{"formula": "BaO2Y2", "sg": "I4/mmm", "xc": "r2SCAN+rVV10", "Ep,mid/Ep,max of the three principal plasma energies": 1, "flat-surface solar absorptance [%]": 59, "visible light transmittance of a film 10 nm thick [%]": 66, "plasmonic figure of merit −ε′/ε″ at 1550 nm": 0.12, "reflectance (1550 nm) [%]": 59, "polarization contrast in reflectance at 1550 nm [points]": 15}
{"formula": "TaW4", "sg": "R-3m", "xc": "DFT-r2SCAN", "Ep,mid/Ep,max of the three principal plasma energies": 1, "flat-surface solar absorptance [%]": 38, "visible light transmittance of a film 200 nm thick [%]": 0.00, "plasmonic figure of merit −ε′/ε″ at 555 nm": 0.00, "reflectance (555 nm) [%]": 54, "polarization contrast in reflectance at 555 nm [points]": 1}
{"formula": "Fe4GaMn", "sg": "P-1", "xc": "DFT-r2SCAN", "Ep,mid/Ep,max of the three principal plasma energies": 0.94, "flat-surface solar absorptance [%]": 38, "visible light transmittance of a film 10 nm thick [%]": 27.3, "plasmonic figure of merit −ε′/ε″ at 555 nm": 0.17, "reflectance (555 nm) [%]": 53, "polarization contrast in reflectance at 555 nm [points]": 2}
{"formula": "Be2Ir3Pr", "sg": "P6/mmm", "xc": "DFT-r2SCAN", "Ep,mid/Ep,max of the three principal plasma energies": 0.58, "flat-surface solar absorptance [%]": 30, "visible light transmittance of a film 10 nm thick [%]": 31, "plasmonic figure of merit −ε′/ε″ at 633 nm": 1.26, "reflectance (633 nm) [%]": 76, "polarization contrast in reflectance at 633 nm [points]": 12}
{"formula": "HfSb2Sr", "sg": "R-3m", "xc": "r2SCAN+rVV10", "Ep,mid/Ep,max of the three principal plasma energies": 1, "flat-surface solar absorptance [%]": 58, "visible light transmittance of a film 10 nm thick [%]": 48.5}
{"formula": "LiSr3Al", "sg": "Cmcm", "xc": "r2SCAN+rVV10", "Ep,mid/Ep,max of the three principal plasma energies": 0.92, "flat-surface solar absorptance [%]": 42, "visible light transmittance of a film 10 nm thick [%]": 54, "plasmonic figure of merit −ε′/ε″ at 633 nm": 0.83, "reflectance (633 nm) [%]": 60, "polarization contrast in reflectance at 633 nm [points]": 2}
{"formula": "Ge3Ta5", "sg": "I4/mcm", "xc": "DFT-r2SCAN", "Ep,mid/Ep,max of the three principal plasma energies": 0.78, "flat-surface solar absorptance [%]": 45, "visible light transmittance of a film 10 nm thick [%]": 20, "plasmonic figure of merit −ε′/ε″ at 250 nm": 0.00, "reflectance (250 nm) [%]": 43, "polarization contrast in reflectance at 250 nm [points]": 0}
{"formula": "CaCu3Ga2", "sg": "P6/mmm", "xc": "DFT-r2SCAN", "Ep,mid/Ep,max of the three principal plasma energies": 0.73, "flat-surface solar absorptance [%]": 31, "visible light transmittance of a film 200 nm thick [%]": 0.00, "plasmonic figure of merit −ε′/ε″ at 555 nm": 0.43, "reflectance (555 nm) [%]": 56, "polarization contrast in reflectance at 555 nm [points]": 17}
{"formula": "AsCrTi", "sg": "P-62m", "xc": "DFT-r2SCAN", "Ep,mid/Ep,max of the three principal plasma energies": 0.63, "flat-surface solar absorptance [%]": 46, "visible light transmittance of a film 200 nm thick [%]": 0.00, "plasmonic figure of merit −ε′/ε″ at 555 nm": 0.00, "reflectance (555 nm) [%]": 54, "polarization contrast in reflectance at 555 nm [points]": 5}
{"formula": "GeLa3N", "sg": "Pm-3m", "xc": "DFT-r2SCAN", "Ep,mid/Ep,max of the three principal plasma energies": 1, "flat-surface solar absorptance [%]": 50, "visible light transmittance of a film 10 nm thick [%]": 28, "plasmonic figure of merit −ε′/ε″ at 633 nm": 0.00, "reflectance (633 nm) [%]": 43, "polarization contrast in reflectance at 633 nm [points]": 0}
{"formula": "Heusler Co2GaMn", "xc": "DFT-r2SCAN", "Ep,mid/Ep,max of the three principal plasma energies": 1, "flat-surface solar absorptance [%]": 47, "visible light transmittance of a film 10 nm thick [%]": 20, "plasmonic figure of merit −ε′/ε″ at 633 nm": 0.00, "reflectance (633 nm) [%]": 45, "polarization contrast in reflectance at 633 nm [points]": 0}
{"formula": "L12 Rh3Ti", "xc": "DFT-r2SCAN", "Ep,mid/Ep,max of the three principal plasma energies": 1, "flat-surface solar absorptance [%]": 33, "visible light transmittance of a film 10 nm thick [%]": 9, "plasmonic figure of merit −ε′/ε″ at 633 nm": 0.04, "reflectance (633 nm) [%]": 66, "polarization contrast in reflectance at 633 nm [points]": 0}
{"formula": "Ti2Re", "sg": "P-3m1", "xc": "DFT-r2SCAN", "Ep,mid/Ep,max of the three principal plasma energies": 0.62, "flat-surface solar absorptance [%]": 41, "visible light transmittance of a film 200 nm thick [%]": 0.00, "plasmonic figure of merit −ε′/ε″ at 555 nm": 0.00, "reflectance (555 nm) [%]": 54, "polarization contrast in reflectance at 555 nm [points]": 6}
{"formula": "C4HfTi3", "sg": "Pm-3m", "xc": "DFT-r2SCAN", "Ep,mid/Ep,max of the three principal plasma energies": 1, "flat-surface solar absorptance [%]": 49, "visible light transmittance of a film 200 nm thick [%]": 0.00, "plasmonic figure of merit −ε′/ε″ at 555 nm": 0.00, "reflectance (555 nm) [%]": 47, "polarization contrast in reflectance at 555 nm [points]": 0}
{"formula": "Ho4C2As", "sg": "Cmcm", "xc": "DFT-r2SCAN", "remark": "only rough, in a semimetal", "Ep,mid/Ep,max of the three principal plasma energies": 0.91}
{"formula": "CaCuSn", "sg": "Imm2", "xc": "DFT-r2SCAN", "Ep,mid/Ep,max of the three principal plasma energies": 0.71, "flat-surface solar absorptance [%]": 49, "visible light transmittance of a film 10 nm thick [%]": 22, "plasmonic figure of merit −ε′/ε″ at 250 nm": 0.408, "reflectance (250 nm) [%]": 45, "polarization contrast in reflectance at 250 nm [points]": 4}
{"formula": "HgSnSe", "sg": "Cmme", "xc": "r2SCAN+rVV10", "Ep,mid/Ep,max of the three principal plasma energies": 0.78, "flat-surface solar absorptance [%]": 47, "visible light transmittance of a film 10 nm thick [%]": 14, "plasmonic figure of merit −ε′/ε″ at 633 nm": 0.00, "reflectance (633 nm) [%]": 54, "polarization contrast in reflectance at 633 nm [points]": 24}
{"formula": "Sc4Co3Ru", "sg": "P4/mmm", "xc": "DFT-r2SCAN", "Ep,mid/Ep,max of the three principal plasma energies": 1, "flat-surface solar absorptance [%]": 47, "visible light transmittance of a film 10 nm thick [%]": 24, "plasmonic figure of merit −ε′/ε″ at 633 nm": 0.00, "reflectance (633 nm) [%]": 48, "polarization contrast in reflectance at 633 nm [points]": 6}
{"formula": "As4Mo5", "sg": "I4/m", "xc": "DFT-r2SCAN", "Ep,mid/Ep,max of the three principal plasma energies": 0.51, "flat-surface solar absorptance [%]": 47, "visible light transmittance of a film 200 nm thick [%]": 0.00, "plasmonic figure of merit −ε′/ε″ at 555 nm": 0.00, "reflectance (555 nm) [%]": 48, "polarization contrast in reflectance at 555 nm [points]": 3}
{"formula": "In4IrLi3", "sg": "I4/mmm", "xc": "r2SCAN+rVV10", "Ep,mid/Ep,max of the three principal plasma energies": 1, "flat-surface solar absorptance [%]": 41, "plasmonic figure of merit −ε′/ε″ at 300 nm": 0.46}
{"formula": "C2TaZr2", "sg": "C2/c", "xc": "DFT-r2SCAN", "Ep,mid/Ep,max of the three principal plasma energies": 0.83, "flat-surface solar absorptance [%]": 50, "visible light transmittance of a film 10 nm thick [%]": 31, "plasmonic figure of merit −ε′/ε″ at 633 nm": 0.00, "reflectance (633 nm) [%]": 47, "polarization contrast in reflectance at 633 nm [points]": 5}
{"formula": "MnSiZr", "sg": "Pnma", "xc": "r2SCAN+rVV10", "remark": "only rough, in a semimetal", "Ep,mid/Ep,max of the three principal plasma energies": 0.80}
{"formula": "Au4Ta", "sg": "I4/mmm", "xc": "DFT-r2SCAN", "Ep,mid/Ep,max of the three principal plasma energies": 1, "flat-surface solar absorptance [%]": 34, "visible light transmittance of a film 200 nm thick [%]": 0.00, "plasmonic figure of merit −ε′/ε″ at 555 nm": 0.63, "reflectance (555 nm) [%]": 60, "polarization contrast in reflectance at 555 nm [points]": 4}
{"formula": "Th3Y", "sg": "Pm-3m", "xc": "r2SCAN+rVV10", "Ep,mid/Ep,max of the three principal plasma energies": 1, "flat-surface solar absorptance [%]": 25, "visible light transmittance of a film 10 nm thick [%]": 11, "plasmonic figure of merit −ε′/ε″ at 633 nm": 0.33, "reflectance (633 nm) [%]": 69, "polarization contrast in reflectance at 633 nm [points]": 0}